{"compound": "PtSnS4", "space_group": "P2/c", "system": "(100) surface", "method": "r²SCAN+rVV10", "ionization energy [eV]": 6.7}
{"compound": "Zn(OH)2·H2O", "space_group": "P31c", "system": "(10-10) face", "method": "r2SCAN", "ionization energy [eV]": 6.8}
{"compound": "CdHgTe2", "space_group": "P3m1", "system": "(11-20) face", "method": "r2SCAN", "ionization energy [eV]": 5.3}
{"compound": "InMg3AsSe3", "space_group": "R3m", "system": "(11-20) face", "method": "r2SCAN", "ionization energy [eV]": 5.5}
{"compound": "CsGeBi", "space_group": "C2221", "system": "(100) surface", "method": "r2SCAN", "ionization energy [eV]": 3.3}
{"compound": "AlAuLi2Sb2", "space_group": "I-42d", "system": "(110) face", "method": "r2SCAN", "ionization energy [eV]": 4.2}
{"compound": "Zn2CdGe3As2P4", "space_group": "Fdd2", "system": "(100) face", "method": "r2SCAN", "ionization energy [eV]": 5.4}
{"compound": "HfPb2O4", "space_group": "Pbam", "system": "(110) face", "method": "r2SCAN", "ionization energy [eV]": 5.6}
{"compound": "RhAlO3", "space_group": "R3m", "system": "(11-20) face", "method": "r2SCAN", "ionization energy [eV]": 5.2}
{"compound": "cuprous sulfide", "space_group": "Pn-3m", "system": "(110) face", "method": "r²SCAN+rVV10", "ionization energy [eV]": 5.7}
{"compound": "Gd2Ti2O7", "space_group": "Fd-3m", "system": "(110) surface", "method": "r2SCAN", "ionization energy [eV]": 5.8}
{"compound": "Pd3Ca6SrO12", "space_group": "P2/c", "system": "(11-1) face", "method": "r2SCAN", "ionization energy [eV]": 3.8}
{"compound": "Mg11Cu2Sb8", "space_group": "P-1", "system": "(111) surface", "method": "r2SCAN", "ionization energy [eV]": 4.0}
{"compound": "Fe2GeS4", "space_group": "Pnma", "system": "(121) surface", "method": "r2SCAN", "ionization energy [eV]": 5.0}
{"compound": "Sc2Si2O7", "space_group": "P43212", "system": "(101) surface", "method": "r²SCAN+rVV10", "ionization energy [eV]": 7.3}
{"compound": "GaCd2AgSe2S2", "space_group": "Cm", "system": "(010) face", "method": "r²SCAN+rVV10", "ionization energy [eV]": 5.8}
{"compound": "Ca2TeF2", "space_group": "P-3m1", "system": "(01-11) face", "method": "r2SCAN", "ionization energy [eV]": 4.3}
{"compound": "CuTeSeBr", "space_group": "P2_1/c", "system": "(001) face", "method": "r²SCAN+rVV10", "ionization energy [eV]": 5.5}
{"compound": "VThN3", "space_group": "C2/c", "system": "(22-1) face", "method": "r2SCAN", "ionization energy [eV]": 4.7}
{"compound": "NiZrB2O6", "space_group": "R-3", "system": "(01-12) face", "method": "r²SCAN+U", "ionization energy [eV]": 8.0}
{"compound": "WO3", "space_group": "P6", "system": "(10-10) surface", "method": "r2SCAN", "ionization energy [eV]": 8.1}
{"compound": "BaB2C16", "space_group": "C2/m", "system": "(001) face", "method": "r2SCAN", "ionization energy [eV]": 2.0}
{"compound": "Al2InF7", "space_group": "Pmc2_1", "system": "(100) face", "method": "r2SCAN", "ionization energy [eV]": 6.2}
{"compound": "SnBaTe2", "space_group": "R-3m", "system": "(10-14) face", "method": "r2SCAN", "ionization energy [eV]": 4.3}
{"compound": "chalcopyrite BeCN2", "system": "(110) face", "method": "r²SCAN+rVV10", "ionization energy [eV]": 6.4}
{"compound": "SnAl2GaKP4", "space_group": "P3m1", "system": "(11-20) face", "method": "r²SCAN+rVV10", "ionization energy [eV]": 4.1}
{"compound": "Al2Ge2S7", "space_group": "Pmn2_1", "system": "(010) face", "method": "r2SCAN", "ionization energy [eV]": 6.9}
{"compound": "Sb4O4BrF3", "space_group": "P21/m", "system": "(001) surface", "method": "r²SCAN+rVV10", "ionization energy [eV]": 6.0}
{"compound": "sodium iodide", "space_group": "P6_3/mmc", "system": "(0001) face", "observed": "NaI (Fm-3m): ionisation energy 7.26 eV (photoelectric threshold)", "method": "r2SCAN", "ionization energy [eV]": 6.4}
{"compound": "Sn2Ra3O5S2", "space_group": "I4/mmm", "system": "(001) face", "method": "r²SCAN+rVV10", "ionization energy [eV]": 5.2}
{"compound": "CsLiMg3Bi2Se", "space_group": "Aem2", "system": "(100) surface", "method": "r²SCAN+rVV10", "ionization energy [eV]": 2.4}
{"compound": "MnGeO4", "space_group": "Cmmm", "system": "(010) face", "method": "r2SCAN", "ionization energy [eV]": 7.4}